DFT results

r2SCAN predicts that Tutton salt Cs<sub>2</sub>Mg(SeO<sub>4</sub>)<sub>2</sub>·6H<sub>2</sub>O has a shear modulus of 8.5 GPa, a Young's modulus of 22.8 GPa, a Poisson ratio of 0.34, a density of 2.96 g/cm³, a hydrostatic bulk modulus of 24.2 GPa and a universal anisotropy index of 0.99.
r²SCAN+U predicts that Fr<sub>2</sub>Pu<sub>3</sub>O<sub>8</sub>(TeO<sub>3</sub>)<sub>2</sub> in P-1, triclinic has an energy above hull of 66 meV/atom and a density of 6.54 g/cm³.
r2SCAN predicts that YMg2Rh2 in P4/mbm has an interband ε2 (0.5 eV) of 21, an interband ε2 (0.75 eV) of 29, an interband ε2 (1 eV) of 39, an interband ε2 (1.25 eV) of 27, an interband ε2 (1.5 eV) of 21 and an interband ε2 (2 eV) of 22.
r2SCAN gives Pd<sub>2</sub>SnBi intermetallic in Pbcm, orthorhombic a unscreened plasma energy of free electrons of 5.14 eV, a least unscreened plasma energy over polarisations of 4.97 eV, a lowest plasmon of 11.66 eV, a plasmonic quality −ε1/ε2 at 633 nm of 1.3, a sunlight absorbed by an opaque piece of 27 % and a daylight through a 10 nm film of 31 %.
r2SCAN gives La<sub>8</sub>PdAg<sub>2</sub> intermetallic in C2/m, monoclinic an electrons per atom (filled shells, Ag 4d) of 9.7 and a band centre from the Fermi level (filled shells, Ag 4d) of -5.16 eV.
r2SCAN predicts that RhIrPt2 in P4mm has a shear modulus of 122 GPa, a Young's modulus of 321 GPa, a Poisson ratio of 0.32, a density of 19.4 g/cm³, a hydrostatic bulk modulus of 296 GPa and a universal anisotropy index of 0.09.
r2SCAN gives NbPt<sub>5</sub>Zn intermetallic in P4/mmm, tetragonal a permittivity at 633 nm (ε1) of 22 and a permittivity at 633 nm (ε2) of 34.
r²SCAN+rVV10 gives potassium promethium bismuth selenide (K<sub>2</sub>PmBiSe<sub>4</sub>) in P2/m, monoclinic a nearest neighbours (Pm–Se) of 2.95 Å, a nearest neighbours (Bi–Se) of 2.96 Å and a nearest neighbours (K–Se) of 3.28 Å.